Simulation summary

crystal  symmetry  method  L*  redness (a*)  b* coordinate in CIELAB colour space  chroma C*
monoclinic As₂Cu₂Se₅  C2/m, monoclinic  r2SCAN+rVV10  64  5  5  7
orthorhombic AlCoTi  Pnma, orthorhombic  r2SCAN meta-GGA  81  2  2  3
orthorhombic Hf₂Ir₃Ru₃  Pmmm, orthorhombic  r2SCAN meta-GGA  83  -1  11  11
cubic Ca₆NSSn₂  Fm3̄m, cubic  r2SCAN+rVV10  66  -6  5  8
Zr2Pd9Bi  P4/mmm  r2SCAN meta-GGA  82  -4  -2  4
trigonal Ba₃O₉PaPb₂  P3̄m1, trigonal  r2SCAN meta-GGA  48  -2  -8  8
trigonal LaPdRhSn  P3̄m1, trigonal  r2SCAN meta-GGA  73  1  2  2
Ti5ZnIn4  P4/mmm  r2SCAN meta-GGA  76  -2  4  4